{"compound": "cubic Cu3Mg", "space_group": "Pm-3m", "method": "optB86b-vdW", "bulk modulus B [GPa]": 105}
{"compound": "monoclinic PdAgF4", "space_group": "C2/m", "method": "PET-OMat-S (machine-learned potential)", "bulk modulus B [GPa]": 54}
{"compound": "hexagonal Fe3PbTe2", "space_group": "P6_3/mmc", "system": "on the lattice of Fe3GeTe2", "method": "rVV10", "bulk modulus B [GPa]": 77}
{"compound": "rhombohedral V4Mn", "space_group": "R-3m", "method": "MACE-MPA-0 (machine-learned potential)", "bulk modulus B [GPa]": 205}
{"compound": "ScOs2", "space_group": "Fd-3m", "system": "on the lattice of NpOs2", "method": "MACE-MPA-0 (machine-learned potential)", "bulk modulus B [GPa]": 201}
{"compound": "rhombohedral CdZn3S3Te", "space_group": "R3m", "method": "PET-OMat-S (machine-learned potential)", "bulk modulus B [GPa]": 56}
{"compound": "tetragonal NbW4Mo5", "space_group": "P4/mmm", "method": "r2SCAN", "bulk modulus B [GPa]": 282}
{"compound": "cubic LiMgPtBi", "space_group": "F-43m", "system": "on the lattice of LiMgPtSb", "method": "PBEsol", "bulk modulus B [GPa]": 116}
{"compound": "C2H3P5O2", "space_group": "P212121", "method": "rVV10", "bulk modulus B [GPa]": 11}
{"compound": "Ba2Pb4TiO8", "space_group": "I4/mmm", "method": "MACE-MPA-0 (machine-learned potential)", "bulk modulus B [GPa]": 85}
{"compound": "tetragonal ScPt6Ag", "space_group": "P4/mmm", "method": "HSE06", "bulk modulus B [GPa]": 216}
{"compound": "monoclinic InSiGe2C3N", "space_group": "Pm", "method": "HISS+SOC", "bulk modulus B [GPa]": 204}
{"compound": "YPd2Al", "space_group": "P63/mmc", "method": "r2SCAN", "bulk modulus B [GPa]": 112}
{"compound": "Ni3As2Te2", "space_group": "C2/m", "method": "PET-OMat-S (machine-learned potential)", "bulk modulus B [GPa]": 93}
{"compound": "orthorhombic InGa3N2As2", "space_group": "Cmm2", "method": "PET-OMAD-S (machine-learned potential)", "bulk modulus B [GPa]": 96}
{"compound": "Ta6Al7", "space_group": "R-3m", "method": "EAM (force field)", "bulk modulus B [GPa]": 126}
{"compound": "monoclinic Sn8Ge3Si5", "space_group": "Pm", "method": "PET-OMAD-S (machine-learned potential)", "bulk modulus B [GPa]": 54}
{"compound": "tetragonal LiZn2AlSe4", "space_group": "I-4", "method": "HSE06", "bulk modulus B [GPa]": 52}
{"compound": "tetragonal Ni3Au4", "space_group": "I4/mmm", "method": "EAM (force field)", "bulk modulus B [GPa]": 147}
{"compound": "orthorhombic TaMoRuCo5", "space_group": "Pmm2", "method": "SevenNet-0 (machine-learned potential)", "bulk modulus B [GPa]": 248}
{"compound": "Pb2IrBiO6", "space_group": "R-3", "method": "MACE-MPA-0 (machine-learned potential)", "bulk modulus B [GPa]": 90}
{"compound": "VNi6Ge6", "space_group": "P6/mmm", "system": "on the lattice of HfNi6Ge6", "method": "r2SCAN", "bulk modulus B [GPa]": 143}
{"compound": "orthorhombic VFe2Pd6", "space_group": "Fmmm", "method": "PET-OMat-S (machine-learned potential)", "bulk modulus B [GPa]": 150}
{"compound": "trigonal Ta2IrO6", "space_group": "P-3m1", "method": "SevenNet-l3i5 (machine-learned potential)", "bulk modulus B [GPa]": 195}
{"compound": "tetragonal Gd3Co2Zn", "space_group": "P4/mmm", "system": "on the lattice of Lu3Co2Zn", "method": "PBEsol", "bulk modulus B [GPa]": 112}
{"compound": "HfPt6Al", "space_group": "Amm2", "method": "MACE-MPA-0 (machine-learned potential)", "bulk modulus B [GPa]": 241}
{"compound": "orthorhombic FeCo2B4", "space_group": "Immm", "method": "PET-OMat-S (machine-learned potential)", "bulk modulus B [GPa]": 283}
{"compound": "orthorhombic GaAl4PAs4", "space_group": "Imm2", "system": "on the lattice of InAl4PAs4", "method": "PBEsol", "bulk modulus B [GPa]": 61}
{"compound": "orthorhombic Sc3Pd", "space_group": "Cmcm", "method": "PET-OMat-S (machine-learned potential)", "bulk modulus B [GPa]": 66}
{"compound": "hexagonal MoIrSi", "space_group": "P-62m", "method": "MACE-MPA-0 (machine-learned potential)", "bulk modulus B [GPa]": 285}
{"compound": "monoclinic RhAg3Cu4", "space_group": "P2/m", "method": "PBEsol", "bulk modulus B [GPa]": 157}
{"compound": "triclinic PbBiAsS5", "space_group": "P-1", "method": "r2SCAN", "bulk modulus B [GPa]": 19}